Computed values

We ran r2SCAN+rVV10 with HSE06 band edges on interstitial H (H<sub>i</sub>) in GaAl<sub>2</sub>Sb<sub>3</sub> (space group Cc) and found that its transition level above valence band (+1/-1) is 0.47 eV and its transition level below conduction band (+1/-1) is 1.12 eV.
When Pu<sub>2</sub>TeI<sub>2</sub> (space group R-3m) is calculated with r2SCAN+rVV10, the sizes of spin moments (with spin-orbit coupling, Pu) is 5.22 μB and the net spin moment (with spin-orbit coupling) is 11.46 μB per formula unit.
When Be on the B site (Be<sub>B</sub>) in Sr<sub>3</sub>B<sub>2</sub>S<sub>6</sub> (space group C2/c) (growth conditions giving the lowest defect formation energy) is calculated with r2SCAN with HSE06 band edges, the formation energy with Fermi level at valence band top (charge +1) is 0.62 eV, the formation energy with Fermi level at valence band top (charge 0) is 1.22 eV and the formation energy with Fermi level at valence band top (charge -1) is 2.11 eV.
We ran r²SCAN on the (0001) surface of Ag<sub>6</sub>VF<sub>12</sub> (space group R-3) (terminated by 3 F, with 3 F and 3 Ag beneath, from the bulk band edges) and found that its electron affinity is 6.24 eV.
When a random alloy of LaSc<sub>0.75</sub>Lu<sub>0.25</sub>O<sub>3</sub> (space group Pnma) is calculated with r²SCAN, the formation energy is -3.81 eV per atom.
When Al on La's site next to a vacancy of La in hexagonal La2O3 (space group P-3m1) is calculated with PBE0 (remark: the host may rearrange around Al_La–v_La(-1); Al_La–v_La can rearrange into a lower defect; the host may rearrange around v_La(-1)), the binding energy (positive if they attract) (Al_La(0) + v_La(-1) → Al_La–v_La(-1)) is 0.44 eV.
When F on the S site (F<sub>S</sub>) in ordered Mg<sub>0.75</sub>Zn<sub>0.25</sub>S (space group P-43m) is calculated with HSE (remark: further charges may be stable), the transition level above valence band (+1/-1) is 3.40 eV and the transition level below conduction band (+1/-1) is 0.70 eV.
We ran HSE on the (01-1) surface of Ba<sub>3</sub>Sb<sub>2</sub>O<sub>6</sub> (space group P-1) (Ba-terminated, with O beneath, from the bulk band edges) and found that its electron affinity is 0.23 eV.
We ran r²SCAN on the (112) face of tetragonal Ag2SmSi2 (space group I4/mmm, No. 139) (terminated by Si over SmAg2) and found that its outer atoms move out from slab middle (Si) is 0.05 Å.
When a missing S atom (V<sub>S</sub>) in BiS<sub>2</sub> (bismuth disulfide) (space group C2/m) (atomic position 4i: 0.42, 0, 0.47) is calculated with r2SCAN+rVV10 with HSE06 band edges, the transition level above valence band (0/-2) is 1.21 eV and the transition level below conduction band (0/-2) is 0.49 eV.
We ran r²SCAN on GaCrSnO<sub>6</sub> (space group P4<sub>2</sub>nm) and found that its volume is 10.4 Å³ per atom.
When the (111) surface of B1 tantalum carbide (terminated by a half layer of Ta, with C beneath) is calculated with r²SCAN, the tensile surface stress averaged over directions is 0.6 N/m.
We ran r2SCAN with HSE06 band edges on interstitial H (H<sub>i</sub>) in Pb<sub>2</sub>(BO<sub>3</sub>)Br (space group P321) (growth conditions giving the lowest defect formation energy) and found that its formation energy with Fermi level at valence band top (charge +1) is -0.96 eV, its formation energy with Fermi level at valence band top (charge 0) is 2.22 eV and its formation energy with Fermi level at valence band top (charge -1) is 4.47 eV.
We ran r²SCAN on KV4O8 (space group I4/m) and found that its site moments (V) is 0.99 μB.
We ran HSE on interstitial H (H<sub>i</sub>) in SrVO<sub>2</sub>(SeO<sub>3</sub>)F (space group Pbca) (remark: further charges may be stable) and found that its transition level above valence band (+1/0) is 2.28 eV and its transition level below conduction band (+1/0) is 2.21 eV.
When the (100) surface of L21 Pd<sub>2</sub>ZrSn (ZrSn-terminated, with 2 Pd beneath) is calculated with r²SCAN, the work function is 3.59 eV.